Calculated properties

Ta7W (Im-3m, No. 229) ((001) plane strained biaxially by +3%) was studied in DFT (PBE), where its density equals 16.45 g/cm³, its mean distance to the nearest neighbour equals 2.878 Å, its shortest distance from Ta to its first shell of neighbours equals 2.878 Å, its longest distance from Ta to its first shell of neighbours equals 2.878 Å and its strain normal to the (001) plane equals -3.637 %.

WSiC2 (P3m1, No. 156) (P = 8 GPa) was studied in DFT (PBEsol), where its volume equals 11.1 Å³ per atom.

Within DFT-LDA, Co2NiAl (Pmmm, No. 47) (lattice parameters set to Co2PtAl values) is found to have a magnetic moment of 0.71 μB per atom.

Within DFT-LDA, RuNiSi4 (R-3m, No. 166) is found to have a density of states within about 0.2 eV of the Fermi level of 0.345 states/eV per atom.